compound  system  functional  remark  ΔE$_B$(O 1s, initial state) with respect to the pristine-film O average [eV]  O 1s binding energy shift in the initial-state approximation, relative to the same atom without the defect [eV]
amorphous Ga-Zn oxide (Ga:Zn = 1:5)  O atom (bonded to 1 Ga and 3 Zn; 3.88 Å from the defect) at interstitial H (charge -1; as a hydroxyl; nearest metals Zn at 2.3 Å, Zn at 2.3 Å, Zn at 2.4 Å, Zn at 2.4 Å and Zn at 2.5 Å)  r2SCAN  not checked against measurements; a learned potential made the glass; it may ionize in a larger cell; metals trap two of the electrons, and in HSE06 such forms are almost never as stable as charge +1; includes a lasting rearrangement of the glass; without the cell's charged background, about 0.2 eV higher per unit of positive charge; with the core hole its sign may differ  -0.11  -0.29
reduced-density amorphous InGaZnO$_4$ (ρ = 5.24 g cm⁻³)  O atom (bonded to 1 In, 1 Ga and 1 Zn; 2.56 Å from the defect) at an O vacancy with one H 3.1 Å away (charge -1; as H on metal; the missing O was bonded to 1 In, 2 Ga and 1 Zn; the metals nearest to the vacant site are Zn at 1.6 Å, In at 2.0 Å, Ga at 2.3 Å, In at 3.2 Å and Ga at 3.4 Å)  r2SCAN  not checked against measurements; a learned potential made the glass; it may ionize in a larger cell; metals trap two of the electrons, and in HSE06 such forms are almost never as stable as charge +1; without the cell's charged background, about 0.2 eV higher per unit of positive charge; with the core hole its sign may differ  -0.07  0.45
amorphous mixed oxide of indium, gallium and zinc in the atomic proportions 3:1:1  O atom (bonded to 2 In and 1 Ga; 2.77 Å from the defect) at an O vacancy (charge 0; the missing O was bonded to 3 In and 1 Zn; nearest metals In at 1.8 Å, In at 2.1 Å, Zn at 2.4 Å, In at 2.4 Å and Ga at 2.9 Å)  r2SCAN  not checked against measurements; a learned potential made the glass; with the core hole its sign may differ  0.46  0.49
amorphous indium gallium oxide with an atomic In:Ga ratio of 1:5  O atom (bonded to 1 In and 2 Ga; 3.34 Å from the defect) at interstitial H (charge -1; as a hydroxyl; nearest metals Ga at 2.6 Å, Ga at 2.6 Å, Ga at 2.8 Å, Ga at 2.8 Å and In at 3.0 Å)  r2SCAN  not checked against measurements; a learned potential made the glass; the structure isn't a minimum in HSE06; metals trap two of the electrons, and in HSE06 such forms are almost never as stable as charge +1; includes a lasting rearrangement of the glass; without the cell's charged background, about 0.2 eV higher per unit of positive charge; with the core hole its sign may differ  0.30  0.46
amorphous mixed oxide of indium, gallium and zinc in the atomic proportions 3:2:1  O atom (bonded to 3 In; 2.82 Å from the defect) at an O vacancy holding one H (charge -1; as H on metal; the missing O was bonded to 4 In; nearest metals In at 1.9 Å, In at 2.1 Å, In at 2.4 Å, In at 2.9 Å and Ga at 3.5 Å)  r2SCAN  not checked against measurements; a learned potential made the glass; it may ionize in a larger cell; metals trap two of the electrons, and in HSE06 such forms are almost never as stable as charge +1; without the cell's charged background, about 0.2 eV higher per unit of positive charge; with the core hole its sign may differ  -0.32  0.09
amorphous mixed oxide of indium, gallium and zinc in the atomic proportions 2:1:2  O atom (bonded to 1 In and 3 Zn; 3.05 Å from the defect) at interstitial H (charge +1; as a hydroxyl; nearest metals Zn at 2.3 Å, Ga at 2.5 Å, Zn at 2.5 Å, In at 2.7 Å and Ga at 2.9 Å)  r2SCAN  not checked against measurements; a learned potential made the glass; without the cell's charged background, about 0.2 eV higher per unit of positive charge; with the core hole its sign may differ  -0.53  -0.10
amorphous In-Ga oxide (In:Ga = 2:1)  O atom (bonded to 2 In and 1 Ga; 3.75 Å from the defect) at an O vacancy holding two H (charge 0; as two H on metals; the missing O was bonded to 2 In and 1 Ga; nearest metals Ga at 1.9 Å, In at 2.0 Å, In at 2.1 Å, In at 3.4 Å and In at 3.8 Å)  r2SCAN  not checked against measurements; a learned potential made the glass; the structure isn't a minimum in HSE06; includes a lasting rearrangement of the glass; with the core hole its sign may differ  -0.09  -0.03
amorphous mixed oxide of indium, gallium and zinc in the atomic proportions 1:2:1  O atom (bonded to 2 Ga and 1 Zn; 3.23 Å from the defect) at an O vacancy (charge +2; the missing O was bonded to 2 Ga and 1 Zn; nearest metals Ga at 2.5 Å, Zn at 2.7 Å, Ga at 2.7 Å, Ga at 2.9 Å and Ga at 3.1 Å)  r2SCAN  not checked against measurements; a learned potential made the glass; without the cell's charged background, about 0.2 eV higher per unit of positive charge; with the core hole its sign may differ  -0.08  0.04
amorphous indium zinc oxide with an atomic In:Zn ratio of 5:1  O atom (bonded to 2 In and 2 Zn; 3.73 Å from the defect) at an O vacancy holding one H (charge -1; as H on metal; the missing O was bonded to 4 In; nearest metals In at 2.0 Å, In at 2.2 Å, In at 2.3 Å, In at 2.4 Å and Zn at 3.3 Å)  r2SCAN  not checked against measurements; a learned potential made the glass; it may ionize in a larger cell; metals trap two of the electrons, and in HSE06 such forms are almost never as stable as charge +1; without the cell's charged background, about 0.2 eV higher per unit of positive charge; with the core hole its sign may differ  0.04  0.10
amorphous In-Ga-Zn oxide (In:Ga:Zn = 1:1:2)  O atom (bonded to 1 In, 1 Ga and 1 Zn; 1.57 Å from the defect) at interstitial H (charge +1; as a hydroxyl; nearest metals Ga at 2.5 Å, Zn at 2.6 Å, Ga at 2.7 Å, In at 2.7 Å and In at 2.8 Å)  r2SCAN  not checked against measurements; a learned potential made the glass; includes a lasting rearrangement of the glass; without the cell's charged background, about 0.2 eV higher per unit of positive charge; with the core hole its sign may differ  -0.03  0.12
amorphous gallium zinc oxide with an atomic Ga:Zn ratio of 5:1  O atom (neighbours Ga at 1.93 Å (which has 4 O), Ga at 1.95 Å (5 O), Ga at 1.95 Å (3 O), Zn at 2.37 Å (6 O); 2.67 Å from the defect) at an O vacancy (charge 0; the missing O was bonded to 3 Ga; nearest metals Ga at 1.5 Å, Ga at 1.6 Å, Ga at 2.8 Å, Ga at 3.1 Å and Ga at 3.7 Å)  r2SCAN  not checked against measurements; a learned potential made the glass; with the core hole its sign may differ  0.41  0.50
amorphous gallium zinc oxide with an atomic Ga:Zn ratio of 1:1  O atom (bonded to 1 Ga and 3 Zn; 3.27 Å from the defect) at an O vacancy (charge +2; the missing O was bonded to 2 Ga and 2 Zn; nearest metals Ga at 1.8 Å, Ga at 2.0 Å, Zn at 2.1 Å, Zn at 2.6 Å and Zn at 3.4 Å)  r2SCAN  not checked against measurements; a learned potential made the glass; without the cell's charged background, about 0.2 eV higher per unit of positive charge; with the core hole its sign may differ  0.32  0.09
amorphous indium zinc oxide with an atomic In:Zn ratio of 1:1  O atom (bonded to 3 In and 2 Zn; to 3 In without the defect; 3.49 Å from the defect) at an O vacancy with one H 4.1 Å away (charge -1; as H on metal; the missing O was bonded to 2 In and 2 Zn; the metals nearest to the vacant site are Zn at 1.6 Å, In at 1.8 Å, In at 2.5 Å, In at 3.1 Å and Zn at 3.3 Å)  r2SCAN  not checked against measurements; a learned potential made the glass; metals trap two of the electrons, and in HSE06 such forms are almost never as stable as charge +1; without the cell's charged background, about 0.2 eV higher per unit of positive charge; with the core hole its sign may differ  -0.67  -0.21
amorphous mixed oxide of indium, gallium and zinc in the atomic proportions 1:4:1  O atom (bonded to 1 In, 1 Ga and 2 Zn; 3.86 Å from the defect) at interstitial H (charge -1; as a hydroxyl; nearest metals Zn at 2.4 Å, Ga at 2.5 Å, In at 2.6 Å, Zn at 2.7 Å and Zn at 2.7 Å)  r2SCAN  not checked against measurements; a learned potential made the glass; it may ionize in a larger cell; metals trap two of the electrons, and in HSE06 such forms are almost never as stable as charge +1; without the cell's charged background, about 0.2 eV higher per unit of positive charge; with the core hole its sign may differ  -0.18  -0.17
amorphous In-Ga-Zn oxide (In:Ga:Zn = 1:3:2)  O atom (bonded to 1 In, 1 Ga and 2 Zn; 2.78 Å from the defect) at interstitial H (charge -1; as H on metal; nearest metals Ga at 1.6 Å, Zn at 2.3 Å, Zn at 2.4 Å, Ga at 2.7 Å and Zn at 3.1 Å)  r2SCAN  not checked against measurements; a learned potential made the glass; usually not the lowest form at this charge; without the cell's charged background, about 0.2 eV higher per unit of positive charge; with the core hole its sign may differ  0.38  -0.19
amorphous indium gallium oxide with an atomic In:Ga ratio of 1:1  O atom (bonded to 3 Ga; 3.23 Å from the defect) at an O vacancy with one H 3.0 Å away (charge +1; as H on metal; the missing O was bonded to 2 In and 2 Ga; the metals nearest to the vacant site are In at 2.2 Å, Ga at 2.4 Å, Ga at 2.4 Å, In at 2.8 Å and Ga at 3.4 Å)  r2SCAN  not checked against measurements; a learned potential made the glass; without the cell's charged background, about 0.2 eV higher per unit of positive charge; with the core hole its sign may differ  0.34  -0.14
amorphous indium gallium oxide with an atomic In:Ga ratio of 3:1  O atom (bonded to 2 In and 1 Ga; 3.05 Å from the defect) at interstitial H (charge -1; as H on metal; nearest metals In at 1.7 Å, In at 2.0 Å, In at 3.0 Å, In at 3.3 Å and In at 3.4 Å)  r2SCAN  not checked against measurements; a learned potential made the glass; usually not the lowest form at this charge; without the cell's charged background, about 0.2 eV higher per unit of positive charge; with the core hole its sign may differ  -0.06  -0.06
amorphous mixed oxide of indium, gallium and zinc in the atomic proportions 2:3:1  O atom (bonded to 2 In and 1 Ga; 2.51 Å from the defect) at interstitial H (charge -1; as H on metal; nearest metals In at 1.9 Å, In at 1.9 Å, In at 2.8 Å, Ga at 3.0 Å and Ga at 3.1 Å)  r2SCAN  not checked against measurements; a learned potential made the glass; usually not the lowest form at this charge; includes a lasting rearrangement of the glass; without the cell's charged background, about 0.2 eV higher per unit of positive charge; with the core hole its sign may differ  -0.36  -0.21
amorphous indium gallium oxide with an atomic In:Ga ratio of 1:2  O atom (bonded to 1 In and 2 Ga; 2.71 Å from the defect) at an O vacancy holding one H (charge +1; as H on metal; the missing O was bonded to 3 Ga; nearest metals Ga at 1.6 Å, Ga at 2.8 Å, Ga at 2.9 Å, In at 3.1 Å and Ga at 3.5 Å)  r2SCAN  not checked against measurements; a learned potential made the glass; without the cell's charged background, about 0.2 eV higher per unit of positive charge; with the core hole its sign may differ  -0.07  -0.23
amorphous form of Ga$_2$O$_3$  O atom (bonded to 3 Ga; 2.79 Å from the defect) at an O vacancy holding one H (charge +1; as H on metal; the missing O was bonded to 3 Ga; nearest metals Ga at 1.9 Å, Ga at 1.9 Å, Ga at 2.2 Å, Ga at 3.2 Å and Ga at 3.4 Å)  r2SCAN  not checked against measurements; a learned potential made the glass; without the cell's charged background, about 0.2 eV higher per unit of positive charge; with the core hole its sign may differ  0.16  -0.01
amorphous gallium zinc oxide with an atomic Ga:Zn ratio of 1:2  O atom (bonded to 1 Ga and 3 Zn; to 1 Ga and 2 Zn without the defect; 3.91 Å from the defect) at an O vacancy (charge +2; the missing O was bonded to 1 Ga and 2 Zn; nearest metals Zn at 1.9 Å, Ga at 2.2 Å, Zn at 2.6 Å, Ga at 3.2 Å and Ga at 3.9 Å)  r2SCAN  not checked against measurements; a learned potential made the glass; includes a lasting rearrangement of the glass; without the cell's charged background, about 0.2 eV higher per unit of positive charge; with the core hole its sign may differ  0.04  0.15
amorphous Ga-Zn oxide (Ga:Zn = 2:1)  O atom (bonded to 2 Ga and 1 Zn; to 2 Ga and 2 Zn without the defect; 2.83 Å from the defect) at an O vacancy (charge 0; the missing O was bonded to 2 Ga and 2 Zn; nearest metals Zn at 2.1 Å, Ga at 2.2 Å, Ga at 2.2 Å, Zn at 2.3 Å and Ga at 3.5 Å)  r2SCAN  not checked against measurements; a learned potential made the glass; with the core hole its sign may differ  0.17  0.21
amorphous indium zinc oxide with an atomic In:Zn ratio of 2:1  O atom (bonded to 4 In; 3.15 Å from the defect) at an O vacancy holding one H (charge -1; as H on metal; the missing O was bonded to 3 In; nearest metals In at 1.8 Å, In at 2.1 Å, In at 2.7 Å, In at 3.5 Å and In at 3.6 Å)  r2SCAN  not checked against measurements; a learned potential made the glass; it may ionize in a larger cell; metals trap two of the electrons, and in HSE06 such forms are almost never as stable as charge +1; without the cell's charged background, about 0.2 eV higher per unit of positive charge; with the core hole its sign may differ  0.15  -0.15
amorphous indium zinc oxide with an atomic In:Zn ratio of 1:5  O atom (bonded to 2 In and 2 Zn; 3.08 Å from the defect) at an O vacancy holding one H (charge +1; as H on metal; the missing O was bonded to 2 In and 2 Zn; nearest metals Zn at 2.0 Å, In at 2.2 Å, Zn at 2.3 Å, In at 2.4 Å and In at 2.8 Å)  r2SCAN  not checked against measurements; a learned potential made the glass; without the cell's charged background, about 0.2 eV higher per unit of positive charge; with the core hole its sign may differ  0.21  0.26